DFT results

CsCuSeBr6 (C2) by r2SCAN+rVV10 shifted to the HSE06 gap => zero-frequency electronic refractive index 2.40, ε∞ 5.78, n(589 nm) 3.35, long-wavelength Δn 0.274, birefringence at 589 nm 1.303, photon energy at which the direct absorption coefficient reaches 1 μm⁻¹ 1.87 eV
Au₃TaTe₄ (gold tantalum telluride) (P4̄3m) by r2SCAN+rVV10 shifted to the HSE06 gap => zero-frequency electronic refractive index 3.18, ε∞ 10.1, n(589 nm) 4.69, photon energy at which the direct absorption coefficient reaches 1 μm⁻¹ 2.06 eV, calculated energy difference ΔE (absorption onset minus band gap) 0.31 eV, photon energy at which the direct absorption coefficient reaches 10 μm⁻¹ 2.11 eV
BiCdSe2Br (C2/m) by r2SCAN shifted to the HSE06 gap with spin–orbit coupling => zero-frequency electronic refractive index 3.10, ε∞ 9.64, n(589 nm) 4.13, long-wavelength Δn 0.460, birefringence at 589 nm 1.324, photon energy at which the direct absorption coefficient reaches 1 μm⁻¹ 1.96 eV
CdAg₂SiO₄ (I4̄) by r2SCAN shifted to the HSE06 gap => zero-frequency electronic refractive index 2.01, ε∞ 4.06, n(589 nm) 2.10, long-wavelength Δn 0.019, birefringence at 589 nm 0.020, photon energy at which the direct absorption coefficient reaches 1 μm⁻¹ 2.84 eV
HoY₄N₅ (holmium yttrium nitride) (I4/mmm) by r2SCAN shifted to the HSE06 gap => zero-frequency electronic refractive index 2.92, ε∞ 8.50, n(589 nm) 3.01, long-wavelength Δn 0.001, birefringence at 589 nm 0.002, photon energy at which the direct absorption coefficient reaches 1 μm⁻¹ 1.44 eV
C7H6N4S3 (P21) by r2SCAN+rVV10 shifted to the HSE06 gap => zero-frequency electronic refractive index 2.19, ε∞ 4.79, n(589 nm) 2.28, long-wavelength Δn 0.730, birefringence at 589 nm 1.358, photon energy at which the direct absorption coefficient reaches 1 μm⁻¹ 1.80 eV
PtB₂S₄O₁₆ (P1̄) by r2SCAN+rVV10 shifted to the HSE06 gap => zero-frequency electronic refractive index 1.65, ε∞ 2.72, n(589 nm) 1.66, long-wavelength Δn 0.044, birefringence at 589 nm 0.048, Abbe number Vd 67
ReCs₂I₄Cl₂ (C2/m) by r2SCAN+rVV10 shifted to the HSE06 gap => zero-frequency electronic refractive index 2.09, ε∞ 4.39, n(589 nm) 2.29, long-wavelength Δn 0.200, birefringence at 589 nm 0.362, photon energy at which the direct absorption coefficient reaches 1 μm⁻¹ 2.48 eV
KLi₂LaCl₆ (potassium lithium lanthanum chloride) (R3) by r2SCAN+rVV10 shifted to the HSE06 gap => zero-frequency electronic refractive index 1.70, ε∞ 2.88, n(589 nm) 1.72, long-wavelength Δn 0.015, birefringence at 589 nm 0.015, Abbe number Vd 49
Rb₃Pd₂F₇ (rubidium palladium fluoride) (I4/mmm) by r2SCAN shifted to the HSE06 gap => zero-frequency electronic refractive index 1.75, ε∞ 3.06, n(589 nm) 1.83, long-wavelength Δn 0.109, birefringence at 589 nm 0.151, Abbe number Vd 11
Na4CuAgAs2 (C2/m) by r2SCAN shifted to the HSE06 gap => zero-frequency electronic refractive index 3.03, ε∞ 9.19, n(589 nm) 3.04, long-wavelength Δn 0.781, birefringence at 589 nm 1.195, photon energy at which the direct absorption coefficient reaches 1 μm⁻¹ 1.60 eV
Y₂MnS₄ (yttrium manganese sulfide) (Fd3̄m) by r2SCAN shifted to the HSE06 gap => zero-frequency electronic refractive index 2.33, ε∞ 5.41, n(589 nm) 2.46, photon energy at which the direct absorption coefficient reaches 1 μm⁻¹ 2.96 eV, calculated energy difference ΔE (absorption onset minus band gap) 0.43 eV, photon energy at which the direct absorption coefficient reaches 10 μm⁻¹ 3.74 eV
SiBrCl (Cc) by r2SCAN+rVV10 shifted to the HSE06 gap => zero-frequency electronic refractive index 1.85, ε∞ 3.42, n(589 nm) 1.94, long-wavelength Δn 0.082, birefringence at 589 nm 0.222, photon energy at which the direct absorption coefficient reaches 1 μm⁻¹ 2.71 eV
V₅O₉ (vanadium oxide) (P1) by r2SCAN+U shifted to the HSE06 gap => zero-frequency electronic refractive index 2.92, ε∞ 8.54, n(589 nm) 3.34, long-wavelength Δn 0.412, birefringence at 589 nm 1.016, photon energy at which the direct absorption coefficient reaches 1 μm⁻¹ 1.46 eV
Ti3Pd4As4 (I-42m) by r2SCAN shifted to the HSE06 gap => zero-frequency electronic refractive index 4.20, ε∞ 17.7, n(589 nm) 6.13, long-wavelength Δn 0.048, birefringence at 589 nm 0.159, photon energy at which the direct absorption coefficient reaches 1 μm⁻¹ 1.54 eV
RbK2UF6 (R3) by r2SCAN+U shifted to the HSE06 gap => zero-frequency electronic refractive index 1.46, ε∞ 2.12, n(589 nm) 1.48, long-wavelength Δn 0.003, birefringence at 589 nm 0.007, photon energy at which the direct absorption coefficient reaches 1 μm⁻¹ 3.34 eV
perovskite NbSrO₂N by r2SCAN shifted to the HSE06 gap => zero-frequency electronic refractive index 2.74, ε∞ 7.53, n(589 nm) 3.24, long-wavelength Δn 0.909, birefringence at 589 nm 2.073, photon energy at which the direct absorption coefficient reaches 1 μm⁻¹ 1.67 eV
UOICl (R3m) by r2SCAN+rVV10 shifted to the HSE06 gap => zero-frequency electronic refractive index 2.30, ε∞ 5.27, n(589 nm) 2.69, long-wavelength Δn 0.209, birefringence at 589 nm 0.492, photon energy at which the direct absorption coefficient reaches 1 μm⁻¹ 2.01 eV
C₁₁H₈N₃NiS₄ (P1̄) by r2SCAN+rVV10 shifted to the HSE06 gap => zero-frequency electronic refractive index 2.13, ε∞ 4.53, long-wavelength Δn 0.712, birefringence at 589 nm 1.061, photon energy at which the direct absorption coefficient reaches 1 μm⁻¹ 1.68 eV, calculated energy difference ΔE (absorption onset minus band gap) 0.61 eV
RbTlTeSe4 (Cm) by r2SCAN+rVV10 shifted to the HSE06 gap => zero-frequency electronic refractive index 3.14, ε∞ 9.89, n(589 nm) 3.73, long-wavelength Δn 0.361, birefringence at 589 nm 1.296, photon energy at which the direct absorption coefficient reaches 1 μm⁻¹ 1.56 eV
UCs₂O₂F₄ (C2/m) by r2SCAN shifted to the HSE06 gap => zero-frequency electronic refractive index 1.59, ε∞ 2.54, n(589 nm) 1.61, long-wavelength Δn 0.140, birefringence at 589 nm 0.145, Abbe number Vd 64
LiBaGaAs₂ (lithium barium gallium arsenide) (C2/m) by r2SCAN shifted to the HSE06 gap => zero-frequency electronic refractive index 3.26, ε∞ 10.6, n(589 nm) 3.62, long-wavelength Δn 0.234, birefringence at 589 nm 0.281, photon energy at which the direct absorption coefficient reaches 1 μm⁻¹ 1.00 eV
KCu4(PO4)3 (P-1) by r2SCAN shifted to the HSE06 gap => zero-frequency electronic refractive index 1.77, ε∞ 3.13, n(589 nm) 1.81, long-wavelength Δn 0.123, birefringence at 589 nm 0.145, Abbe number Vd 23
AgTaS₃ (silver tantalum sulfide) (P2₁/m) by r2SCAN+rVV10 shifted to the HSE06 gap => zero-frequency electronic refractive index 3.55, ε∞ 12.6, n(589 nm) 3.38, long-wavelength Δn 0.575, birefringence at 589 nm 0.210, photon energy at which the direct absorption coefficient reaches 1 μm⁻¹ 0.82 eV